We ran r2SCAN with semicore states on a Ga atom (bonded to 4 O at 1.81 to 1.87 Å) in amorphous InGaO_x (In/Ga = 1/1) (sample 1, generated by quenching, no defect introduced) (remark: such values missed their lab check; a learned potential made the glass) and found that its ⁷¹Ga NMR quadrupolar coupling parameter C_Q is 13.8 MHz. When one Xe atom in p-OSG (SiCOH) with 2 CH3 per 3 Si (cell composition Si₂₇C₁₈O₄₅H₅₄) (at one supercell's bottleneck, with a closest Xe–H contact of 3.04 Å and its centre 2.52 Å from the nearest atom of the empty host) is calculated with PBE0-D3(BJ) on r2SCAN+rVV10 geometries (remark: not checked against measurements; the glass is a bond-switching model; the top is approximate, as no saddle converged), the E_a for permeation (highest transition state on the easiest route through the glass vs. the free gas) is -0.18 eV and the overall diffusion barrier along the optimal minimum-energy path (MEP) through the glass, referenced to the lowest-energy site is 0.10 eV. We ran r²SCAN on the 4H polytype of SiC (P6₃mc) with phosphorus substituted for 2.08% of its silicon atoms (1.0×10²¹ dopants per cm³) (ordered array of neutral impurities on quasi-cubic (k) sites, 4 nearest-neighbor C, pure host's r2SCAN lattice, local symmetry 3m, spin-orbit coupling neglected) (remark: the same calculation in HSE06 missed its lab check; another form is close in energy, and other methods may prefer it) and found that its computed band gap change of the undoped host at the same electron concentration in a jellium background is -0.009 eV, its optical mass m_opt with the donors replaced by host atoms and jellium at the same free-electron count is 0.429 m_0 and its Drude plasma frequency of the pristine host with the same electron concentration and a uniform compensating background is 1.80 eV. We ran RPBE//rev-vdW-DF2 on B2/RhAl(110) with mixed Al/Rh termination (remark: the same calculation in rev-vdW-DF2 missed its lab check) and found that its formation energy relative to BH₃(g) and H₂(g) is -0.11 eV. When tricarbonyl(2,3-dimethylbutadiene)ruthenium adsorbed on bare Co(0001) (0.84 nm² cell) is calculated with r2SCAN+rVV10, the adsorption-induced dipole moment per cell, positive if its positive end points away from the surface is 0.55 e Å, the work function change upon adsorption is -1.18 eV, the zero-point energy (ZPE) contribution to the adsorption energy is -0.06 eV and the adsorption entropy ΔS_ads at 250 °C and 1 bar, harmonic approximation is -232 J/(mol K). When the reaction cyclo[C(CHCH)CHCHCHCHCH]* + O* → cyclo[C(CHC)CHCHCHCHCH]* + OH* on Ru(10-15) is calculated with RPBE//rev-vdW-DF2 (remark: not checked against measurements), the surface reaction energy ΔE, each adsorbate in its own cell is -0.04 eV. We ran r2SCAN+rVV10 on the reaction O-[C3H9Si]* + MoF6 → O-MoF5* + [C3H9Si]F at a full inhibitor layer of (dimethylamino)trimethylsilane (bound by SiMe3(NMe2) + H* → SiC3H9* + C2H7N; 2.8 per nm²) on amorphous SiO₂ surface with an OH density of 4.1 nm⁻² (slab cell with a surface area of 1.45 nm²) (remark: one patch of a glass that a learned potential made; the slab has a lower form) and found that its TS bond length of the reacting Si–F pair is 1.99 Å, its TS bond length of the reacting Mo–O pair is 2.03 Å, its TS bond length of the reacting Si–O pair is 2.16 Å and its TS bond length of the reacting Mo–F pair is 2.03 Å. When a Si atom (in Cl3Si; bonded to 3 Cl, and to Ir of the surface) of reacted SiCl4 (split into Cl3Si (on Ir) and Cl (on Ir)) on clean Ir(111) (θ = 0.98 nm⁻²) is calculated with PBEsol ΔSCF on r2SCAN+rVV10 geometries (remark: not checked against measurements; other products may be lower), the Si 2p3/2 CLS relative to Si coordinated to 4 Cl in an isolated SiCl₄ molecule, with the pre-adsorption surface work function added is -3.03 eV. We ran r2SCAN-D4//ωB97X-D3(BJ) on F atom elimination from TiF₃(NH₃) upon gas-phase electron capture to leave the TiF₂(NH₃)⁻ anion (remark: not checked against measurements) and found that its thermodynamic threshold energy at 0 K is 5.78 eV. When the etch step (*N)SiF3 + HCl(g) → *NH + SiClF3(g) (HCl breaking the last Si-N back bond; once the site has reacted with 2 HF) on amorphous Si3N4 with 4.3 NH2 and 4.3 NH per nm² (at the Si that starts bonded to F at 1.58, F at 1.58, F at 1.58 and N at 1.67 Å, whose 1.67 Å bond breaks, 1.16 nm² cell) is calculated with RPBE//r2SCAN+rVV10 (remark: not checked against measurements; its edge-sharing tetrahedra may be unusually reactive; one patch of a glass that a learned potential made; one site of one small amorphous model; the surface is metastable, as it has a lower form), the ΔE (separated reactants → separated products) is -0.04 eV, the ΔE (separated reactants → adsorbed products) is 0.18 eV and the E_des of the gaseous product is -0.22 eV. We ran LAK on r2SCAN geometries on an In atom (bonded to 5 O and 1 H; to 6 O without the defect; 2.30 Å from the defect) at an O vacancy holding one H (charge -1; as H on metal; the missing O was bonded to 1 In, 2 Ga and 1 Zn; nearest metals Ga at 1.9 Å, Ga at 2.2 Å, In at 2.3 Å, Ga at 2.9 Å and Zn at 3.0 Å) in a-InGaZnO₄ at a low density of 4.75 g/cm³ (remark: such values missed their lab check, which had only other elements; a learned potential made the glass; metals trap two of the electrons, and in HSE06 such forms are almost never as stable as charge +1) and found that its ¹¹⁵In C_Q is -216 MHz. We ran PBE0-D3(BJ)/SMD//B3LYP-D4 on the breaking of the Si-N bond by H₂F₃⁻(aq) in SiN_x modeled as the cluster SiF₃-NHSiH₃ (3 additional explicit H₂O, etchant at 1 mol L⁻¹, associative reaction path) (remark: this method missed its lab check; the change with temperature is unreliable; ωB97M-V's Si-N barriers are far below those from measured etch rates) and found that its log10 of the Eyring rate constant per bond (s⁻¹) at 80 °C and 1 M etchant is 6.4.